{"formula": "deposition of Rh(s) from RhF₆(g) and 3/2 CH₃OH(g), releasing 3/2 CO(g) and 6 HF(g)", "xc": "CCSD(T) with measured sublimation enthalpies", "reaction enthalpy ΔH at T = 298 K [eV]": -9.31}
{"formula": "the reaction Ir(MeCp)(chd)(g) + 12 H2O(g) → Ir(s) + C6H6(g) + 6 CO2(g) + 33/2 H2(g)", "case": "chd: 1,3-cyclohexadiene", "xc": "ωB97M(2) with measured sublimation enthalpies", "remark": "the same calculation in ωB97M-V missed its lab check", "reaction enthalpy ΔH at T = 298 K [eV]": 4.91}
{"formula": "reaction Pt(MeCp)(CH3)3(g) + (CH3)3CNH2(g) → Pt(s) + CH3C(CH2)NH2(g) + 5 C2H4(g)", "xc": "ωB97M-V with measured sublimation enthalpies", "remark": "this method missed its lab check", "reaction enthalpy ΔH at T = 298 K [eV]": 1.84}
{"formula": "the reaction Ni(Me-amd)2(g) + 7/2 CH3OH(g) → Ni(s) + 7/2 CO(g) + 2 N2(g) + 8 CH4(g)", "case": "Me-amd: N,N'-dimethylacetamidinate", "xc": "ωB97M(2) with measured sublimation enthalpies", "remark": "the same calculation in ωB97M-V missed its lab check", "reaction enthalpy ΔH at T = 298 K [eV]": -3.80}
{"formula": "reaction MoBr₄(g) + 4 SiH₂I₂(g) → MoSi₂(s) + 2 SiBr₂(g) + 8 HI(g)", "xc": "ωB97M(2) with measured sublimation enthalpies and rev-vdW-DF2's formation energy of the solid", "remark": "the same calculation in ωB97M-V missed its lab check", "reaction enthalpy ΔH at T = 298 K [eV]": 3.48}
{"formula": "reaction MoCp2Cl2(g) + 5/4 H2O(g) → Mo(s) + 7/4 CpH(g) + 5/4 CO(g) + 2 HCl(g)", "xc": "ωB97M-V with measured sublimation enthalpies", "remark": "this method missed its lab check", "reaction enthalpy ΔH at T = 298 K [eV]": 1.85}
{"formula": "reaction TiCpCl3(g) + 2 SiCl4(g) + 13 H2(g) → TiSi2(s) + 5 CH4(g) + 11 HCl(g)", "xc": "ωB97M-V with measured sublimation enthalpies and rev-vdW-DF2's formation energy of the solid", "remark": "this method missed its lab check", "reaction enthalpy ΔH at T = 298 K [eV]": 2.86}
{"formula": "reaction of W(C₆H₆)₂ gas with 12 HCOOH gas to form solid tungsten, 24 CO(g) and 18 H₂(g)", "xc": "ωB97M-V with measured sublimation enthalpies", "remark": "this method missed its lab check", "reaction enthalpy ΔH at T = 298 K [eV]": 16.22}